Simulation summary

formula  case  method  remark  binding energy of the two layers [J/m²]
MgCl₂  2D sheet, parallel bilayer, Cl-on-Cl stacking  PBE+D4  -  0.104
Bi₂Se₂Te  2D sheet, 2L, parallel, top-layer Se over bottom-layer Te  PBE+D3(BJ)  -  0.416
Sb₂Se₂Te  2D sheet, parallel bilayer, Se-on-Se stacking  PBE+D3(BJ)  -  0.428
ordered In₀.₅Ga₀.₅S₀.₅Se₀.₅  2D sheet, bilayer, 180° twist, Se on top of Ga  PBEsol+D3  -  0.311
BiSbTe₃  2D sheet, parallel bilayer, Te-on-Te stacking  MACE-MPA-0+D3(BJ) (machine-learned potential)  -  0.268
InSe  2D sheet, bilayer, 180° twist, Se on top of Se  DFT (LDA)  -  0.076
MoS₂  2D sheet, bilayer, 180° twist, S on top of Mo  PET-OMat-S+D3(BJ) (machine-learned potential)  -  0.462
Cr₂S₂Se  2D sheet, 2L, parallel, top-layer S over bottom-layer Cr  PBE+D3(BJ)  doubtful: the reference from which the result counts may be unsound  0.583
WS₂  2D sheet, parallel-stacked bilayer with S in the hollow position  DFT (LDA)  -  0.194
Bi2SeTe2  sheet, two layers, turned 180°, Te over Se  PBE+D3(BJ)  -  0.404
PbI2  sheet, two layers, parallel, I over a deeper I  PET-OMAD-S+D3(BJ) (machine-learned potential)  -  0.323
PbHgTe2  sheet, two layers, parallel, Te over a hollow  r²SCAN+D3(BJ)  -  0.263
ZrS₂  2D sheet, two stacked monolayers, same orientation, sulfur above deeper-lying sulfur  SevenNet-0+D3(BJ) (machine-learned potential)  -  0.397
BiSbSe₂Te  2D sheet, parallel bilayer, Se-on-Se stacking  MACE-MPA-0+D3(BJ) (machine-learned potential)  -  0.201
BiSbSe₃  2D sheet, bilayer, 180° twist, Se on top of Bi  DFT-HSE06  doubtful: it includes the strain energy of another functional's geometry  -0.046
PtSe₂  2D sheet, 2L, parallel, top-layer Se over bottom-layer Pt  DFT (LDA)  -  0.204